* 4H-silicon carbide, Ge–vacancy complex (Ge<sub>Si</sub>–V<sub>C</sub>), 4H polytype, charge -1, spin 1/2, on the hexagonal site of C and the hexagonal site of Si, about C1 symmetry, nucleus: C with 4 Si at 1.88 to 1.91 Å, 1.91 Å from the atom with the most spin: r²SCAN on HSE06 geometries net spin on the atom (in its Voronoi cell) 0.058 electrons
* monoclinic hafnium oxide, interstitial Fe atom, charge 0, spin 1, about C1 symmetry, nucleus: Fe with 3 O at 1.96 to 2.04 Å and 4 Hf at 2.55 to 2.75 Å, part of the defect and with the most spin: HSE06 hybrid DFT net spin on the atom (in its Voronoi cell) 2.580 electrons, net s spin on the atom (in its PAW sphere) -0.004 electrons, net p spin on the atom (in its PAW sphere) -0.017 electrons, net d spin on the atom (in its PAW sphere) 2.636 electrons
* diamond cubic silicon in Fd-3m, interstitial H atom, charge 0, spin 1/2, about D3d symmetry, nucleus: Si with 4 Si at 2.35 to 2.36 Å, 4.15 Å from the atom with the most spin, mean of 6 alike: r²SCAN on HSE06 geometries (remark: this charge is never the stable one; probably depends on the cell's size) net spin on the atom (in its Voronoi cell) 0.003 electrons
* sinoite (disilicon dinitride oxide), Fe-for-Si substitution, charge 0, spin 2, about C1 symmetry, nucleus: Si with 1 O at 1.62 Å and 3 N at 1.72 to 1.73 Å, 3.14 Å from the atom with the most spin: PBEsol on HSE06 geometries net spin on the atom (in its Voronoi cell) 0.012 electrons
* zinc-blende SiGe in F-43m, interstitial Cu, an ordered alloy, charge 0, spin 1/2, about Td symmetry, nucleus: Ge with 4 Si at 2.40 to 2.41 Å, 4.86 Å from the atom with the most spin, mean of 4 alike: r²SCAN on HSE06 geometries (remark: probably depends on the cell's size) net spin on the atom (in its Voronoi cell) 0.024 electrons
* alpha-quartz silica in P3<sub>2</sub>21, Se-for-O substitution, charge -1, spin 1/2, about C1 symmetry, nucleus: Si with 3 O at 1.67 to 1.69 Å and 1 Se at 2.43 Å, with the most spin: HSE06 hybrid DFT (remark: this charge is never the stable one) net spin on the atom (in its Voronoi cell) 0.470 electrons, net s spin on the atom (in its PAW sphere) 0.111 electrons, net p spin on the atom (in its PAW sphere) 0.102 electrons, net d spin on the atom (in its PAW sphere) 0.018 electrons
* beta-Si3N4 in P63/m, interstitial C, charge +3, spin 1/2, about Cs symmetry, nucleus: Si with 4 N at 1.70 to 1.87 Å, 2.35 Å from the atom with the most spin, mean of 2 alike: DD-PBE0 on HSE06 geometries net spin on the atom (in its Voronoi cell) 0.027 electrons
* hafnium silicate in I4<sub>1</sub>/amd, N–H complex (N<sub>O</sub>–H<sub>i</sub>), charge -1, spin 1/2, about C1 symmetry, nucleus: Hf with 8 O at 2.18 to 2.31 Å, with the most spin: r²SCAN on HSE06 geometries (remark: this charge is never the stable one) net spin on the atom (in its Voronoi cell) 0.522 electrons
* hexagonal lanthanum oxide in P-3m1, O vacancy, charge -2, spin 1, on the O site with 4 La at a mean 2.39 Å, about C3v symmetry, nucleus: La with 7 O at 2.37 to 2.77 Å, 6.02 Å from the atom with the most spin: HSE06 hybrid DFT net spin on the atom (in its Voronoi cell) -0.086 electrons, net s spin on the atom (in its PAW sphere) -0.002 electrons, net p spin on the atom (in its PAW sphere) -0.005 electrons, net d spin on the atom (in its PAW sphere) -0.017 electrons, net f spin on the atom (in its PAW sphere) -0.009 electrons
* baddeleyite (zirconia), C–vacancy complex (C<sub>O</sub>–V<sub>O</sub>), charge -1, spin 1/2, on the O site with 4 Zr at a mean 2.21 Å and the O site with 3 Zr at a mean 2.09 Å, about C1 symmetry, nucleus: Zr with 7 O at 2.06 to 2.28 Å, 3.39 Å from the atom with the most spin: PBEsol on HSE06 geometries net spin on the atom (in its Voronoi cell) 0.008 electrons
* zincblende gallium phosphide in F-43m, P vacancy, charge -2, spin 1/2, about C2 symmetry, nucleus: P with 4 Ga at 2.36 to 2.39 Å, 6.39 Å from the atom with the most spin, mean of 2 alike: r²SCAN on HSE06 geometries (remark: this charge is never the stable one) net spin on the atom (in its Voronoi cell) 0.015 electrons
* rutile (titanium dioxide), Cu-for-Ti substitution, charge 0, spin 3/2, about C1 symmetry, nucleus: Ti with 6 O at 1.81 to 2.14 Å, 3.06 Å from the atom with the most spin: r²SCAN on HSE06 geometries (remark: a lower, rearranged state exists) net spin on the atom (in its Voronoi cell) -0.019 electrons
* monoclinic gallium oxide, W-for-Ga substitution, charge +2, spin 1/2, on the Ga site with 6 O at a mean 2.00 Å, about Cs symmetry, nucleus: W with 6 O at 1.91 to 2.07 Å, part of the defect and with the most spin: r²SCAN on HSE06 geometries net spin on the atom (in its Voronoi cell) 0.744 electrons
* HfZrO4 in Pc, C on O's site next to a vacancy of O, polar orthorhombic phase, Hf and Zr in alternate (001) planes, charge -1, spin 1/2, on the O site with 1 Hf and 2 Zr at a mean 2.11 Å and the O site with 2 Hf and 2 Zr at a mean 2.19 Å, about C1 symmetry, nucleus: Hf with 6 O at 2.09 to 2.29 Å and 1 C at 2.15 Å, 6.14 Å from the atom with the most spin: HSE06 hybrid DFT (remark: this charge is never the stable one) net spin on the atom (in its Voronoi cell) 0.018 electrons, net s spin on the atom (in its PAW sphere) 0.001 electrons, net p spin on the atom (in its PAW sphere) 0.001 electrons, net d spin on the atom (in its PAW sphere) 0.015 electrons
* C in Fd-3m, vacancy of C next to a vacancy of C, charge 0, spin 1, about C2 symmetry, nucleus: C with 4 C at 1.54 to 1.57 Å, 3.86 Å from the atom with the most spin, mean of 2 alike: r²SCAN on HSE06 geometries (remark: the ground state is unsure; may be spin-contaminated) net spin on the atom (in its Voronoi cell) 0.028 electrons
* InGaZnO4 in P2/m, vacancy of Ga, Ga and Zn ordered in rows, charge 0, spin 1/2, about C1 symmetry, nucleus: In with 6 O at 2.13 to 2.22 Å, 4.74 Å from the atom with the most spin: PBEsol on HSE06 geometries (remark: the state is in doubt) net spin on the atom (in its Voronoi cell) 0.000 electrons
* rutile tin dioxide in P4<sub>2</sub>/mnm, Si-for-Sn substitution, charge +1, spin 1/2, about C2v symmetry, nucleus: Sn with 6 O at 2.05 to 2.14 Å, 4.13 Å from the atom with the most spin, mean of 4 alike: r²SCAN on HSE06 geometries net spin on the atom (in its Voronoi cell) -0.001 electrons